Calculated properties

Compound, Space group, experimental value, Theory, Heat of formation [eV atom⁻¹]
Pd2CuZn3, P-3m1, -, r2SCAN, -0.4
manganese(III) fluoride (MnF3), "P-1, no. 2", "MnF3 (C2/c): formation enthalpy -256 kcal/mol (298 K, mass spectrometry and calorimetry)", r2SCAN+U, -2.8
SrYGa2, "P4/mmm, no. 123", -, r2SCAN, -0.5
MnPd2Cu5, "Pbam, no. 55", -, r2SCAN, -0.2
Rb2LiCrO4, "Fddd, no. 70", -, r2SCAN+U, -2.0
Pr2WN4, "Fddd, no. 70", -, r2SCAN, -1.3
ScAg2Al, "Fm-3m, no. 225", -, r2SCAN, -0.3
Ba4VN4, "P-1, no. 2", -, r2SCAN, -1.0
KAgSeF6, "P312, no. 149", -, r2SCAN, -1.9
VW8, "I4/mmm, no. 139", -, r2SCAN, 0.0
La2Pd5Ge, "I4mm, no. 107", -, r2SCAN, -0.8
Ti11Ni4Zn9, Cmmm, -, r2SCAN, -0.3
TbBiNi2O6, "R3, no. 146", -, r2SCAN+U, -1.9
Ca3Mg7In4, C2/m, -, r2SCAN, -0.3
Sc3NS2, "P-3m1, no. 164", -, r2SCAN, -2.1
CaPd8Cu4, "I4/mmm, no. 139", -, r2SCAN, -0.2
Cs2IF7, "C2/c, no. 15", -, r2SCAN, -2.3
HfPd5In2, I4/mmm, -, r2SCAN, -0.7
La2Ga2BrCl, P3m1, -, r2SCAN+rVV10, -1.6
La2CoHfO6, "P21/c, no. 14", -, r2SCAN+U, -3.4
silver arsenide (Ag3As), "I4/mmm, no. 139", -, r2SCAN, 0.1
Ba3Ag2In3, "Cmcm, no. 63", -, r2SCAN, -0.4
LaCe3O4Se3, "Amm2, no. 38", -, r2SCAN, -3.1
Li3Sc3GeSe8, R-3m, -, r2SCAN, -1.5
C9H10BF4NO2, "P-1, no. 2", -, r2SCAN+rVV10, -0.8
NiMnP2O7, C2, -, r2SCAN+U, -2.3
CaAg3Au, "I4mm, no. 107", -, r2SCAN, -0.3
Ag8Zn, "I4/mmm, no. 139", -, r2SCAN, 0.0
Tl4SnSe3, I4/mcm, -, r2SCAN+rVV10, -0.4
SrAg2S2, "I41/amd, no. 141", -, r2SCAN, -1.1
FePd9In2, "P4/mmm, no. 123", -, r2SCAN, -0.4
Co2AlGe, "P4/mmm, no. 123", -, r2SCAN, -0.2